TiCu3 in Pmmn, calculated at 300 K / r²SCAN / third- to second-order force ratio F3/F2 in percent at classical thermal displacements 17 / four-phonon percentage of the total scattering rate of heat-carrying phonons 10 / percentage of lattice thermal conductivity from wave-like tunnelling 4
Ho2Si2O7 in Pnma / r²SCAN (remark: without LO-TO splitting) / maximum zone-center phonon frequency (no LO-TO splitting) 1053 cm^-1
Ag2CdSiSe4 in I-42m, electrons in the conduction band / HSE06+SOC / thermopower S with 1e+18 carriers/cm³ at 300 K -250 μV/K / thermopower S with 1e+19 carriers/cm³ at 300 K -91 μV/K / thermopower S with 1e+20 carriers/cm³ at 300 K -25 μV/K
BaAlSi5O2N7 in P1 / r²SCAN (remark: signs depend on the cell's orientation) / piezoelectric strain constant d11 2.6 pC/N / piezoelectric strain constant d12 -0.5 pC/N / piezoelectric strain constant d13 1.3 pC/N / piezoelectric strain constant d14 -10.2 pC/N / piezoelectric strain constant d15 -0.2 pC/N / piezoelectric strain constant d16 -0.7 pC/N